At the r2SCAN+U level, Bi2 Ni1 O6 Zn1 (P21/c, no. 14) shows a magnetization M of 0.00 μ_B/atom.
According to r2SCAN meta-GGA, CeCuOS (P4/nmm) has a magnetization M of 0.25 μ_B/atom.
According to r2SCAN+rVV10, Rb2USe3S (Immm) has a size of the S NMR quadrupolar coupling CQ of 3.65 MHz and a highest nuclear quadrupole resonance frequency of sulfur of 1.88 MHz.
According to r2SCAN meta-GGA, Au5 Ca4 In1 (P4/mmm, no. 123) has a Ca 3d contribution to N(EF) in states per eV per Ca atom of 0.58, an Au 5d contribution to N(EF) in states per eV per Au atom of 0.055, an In 5s contribution to N(EF) in states per eV per In atom of 0.14 and an In 5p contribution to N(EF) in states per eV per In atom of 0.62.
At the r2SCAN meta-GGA level, Ru2TiIn (P4/mmm) shows an average Ru Bader charge of -0.97 e, an average Ti Bader charge of 1.48 e and an average In Bader charge of 0.46 e.
At the r2SCAN+rVV10 level, Pm3 S8 Tl4 Y1 (R-3m, no. 166) shows a formation energy from the elements of -1.70 eV per atom.
At the r2SCAN+rVV10 level, As1 Y2 (Cmcm, no. 63) shows an average Bader volume of Y of 21.2 Å³ and an average Bader volume of As of 34.0 Å³.
At the r2SCAN+rVV10 level, Ho2 S6 Sm1 Tl3 (C2/m, no. 12) shows an electron band mass of 1.10 mₑ.
According to r2SCAN+U, NiPtF6 (P-31c) has a slope of Eg versus pressure of 2.5 meV/GPa, a computed V(dE_g/dV) of -0.16 eV, a computed hydrostatic deformation potential of the lowest direct gap (dE/d ln V) of -1.80 eV, a d ln μ/d ln V of the magnetic moment μ of -0.04 and a modulus of hydrostatic compression of 64.8 GPa.
At the r2SCAN meta-GGA level, Li1 N1 S1 Th1 (P4/nmm, no. 129) shows an electron DOS effective mass of 1.2 mₑ, an effective density of states for electrons at T = 300 K of 3.3e+19 cm^-3, a splitting between the lowest and second-lowest conduction bands of 0.13 eV, a mh of 1.2 mₑ, a hole DOS mass mdh of 5.1 mₑ and a NV (300 K) of 2.9e+20 cm^-3.
According to r2SCAN meta-GGA, As4 Hf3 Ni1 Pd3 (Pm, no. 6) has a resistivity × MFP, worst axis of 408 ×10⁻¹⁶ Ω m².
According to r2SCAN meta-GGA, Ga3 S1 Se4 Y8 (R-3m, no. 166) has an average Bader volume of Y of 16.5 Å³, an average Bader volume of Ga of 33.9 Å³, an average Bader volume of Se of 32.2 Å³ and an average Bader volume of S of 29.0 Å³.
According to r2SCAN shifted to the HSE06 gap, Li2 Sb1 Sc1 Se4 (P2/m, no. 10) has a n (λ = 589 nm, E nearly ⊥ bc) of 3.26, a b-axis refractive index at 589 nm of 3.87 and a n (λ = 589 nm, E at 5° to c) of 4.28.
At the r2SCAN meta-GGA level, Cu3 Ni1 (R-3m, no. 166) shows a g(EF) of 0.43 per eV per atom.
According to r2SCAN+U+rVV10, Ag1 Br8 K3 Mn2 (P-3m1, no. 164) has an electron band mass of 0.47 mₑ.
At the r2SCAN meta-GGA level, Ca1 Ga2 Mg2 N4 (Cm, no. 8) shows an E(VB) − E(VB−1) of 0.01 eV.
At the r2SCAN meta-GGA level, Ca1 Sc1 Se2 (R-3m, no. 166) shows a g(EF) of 0.48 per eV per atom.
According to r2SCAN meta-GGA, Al3 Au4 Ba2 In1 (P-4m2, no. 115) has a free-carrier plasma energy without interband screening of 4.43 eV, a smallest eigenvalue of the unscreened plasma frequency tensor of 3.47 eV, a lowest plasmon energy of 10.52 eV, a plasmonic quality factor −ε1/ε2 at 633 nm of 0.70, a solar absorptance of an opaque sample of 32 % and a luminous transmittance T_lum for a 10 nm thin film of 29 %.
According to r2SCAN+rVV10, C10H6N4O4S2 (P21/c, no. 14) has a per-atom electron population of the occupied C(2p) states of 2.6, a DOS-weighted average of E − E_VBM over occupied C 2p states of -5.79 eV, a per-atom electron population of the occupied H(1s) states of 0.7, a DOS-weighted average of E − E_VBM over occupied H 1s states of -6.70 eV, a per-atom electron population of the occupied O(2p) states of 4.4 and a DOS-weighted average of E − E_VBM over occupied O 2p states of -4.22 eV.
According to r2SCAN+rVV10, ZrInSb (P4/nmm) has a formation energy from the elements of -0.50 eV per atom.
At the r2SCAN+SOC level, S3 Sr1 Th1 (Pnma, no. 62) shows a valence-band spin-splitting energy of 0.00 meV, an α (VB spin splitting) of 0.00 eV Å, a spin-orbit-induced spin splitting in the conduction band of 0.00 meV and a conduction-band spin-splitting constant α of 0.00 eV Å.
According to r2SCAN+rVV10, Cs2Pd3US6 (Fmmm) has an average Bader volume of Cs of 36.7 Å³, an average Bader volume of Pd of 19.6 Å³, an average Bader volume of U of 19.0 Å³ and an average Bader volume of S of 26.9 Å³.
According to r2SCAN meta-GGA, FeV2S4 (P1) has a magnon band width of 323 meV.
At the r2SCAN+rVV10 level, Eu1 Te4 Y2 (P2/m, no. 10) shows a local magnetic moment on Eu of 6.86 μB.